formula; system; method; remark; stable charge state q at EF = EV (amorphous InGaZn₄O₇) [e]; stable charge state at the CBM of amorphous InGaZn₄O₇ [e]
V_O with 2 added H near the a-HfO₂/a-InGaZn₄O₇ interface; 0.6 Å into the a-InGaZn₄O₇ from interface 1; HSE06; "one site in one model; shallow levels aren't counted; the passivant doesn't stay bonded at the defect; a nearby site is lower; a lower state of another sort isn't counted"; 4; 2
V_O with 2 added H near the a-Al₂O₃/a-InGaZn₄O₇ interface; 0.4 Å into the a-Al₂O₃ from interface 2; TASK; "one site in one model; shallow levels aren't counted; the passivant doesn't stay bonded at the defect; a nearby site is lower; a lower state of another sort isn't counted; includes a wider rearrangement of the stack"; 4; 2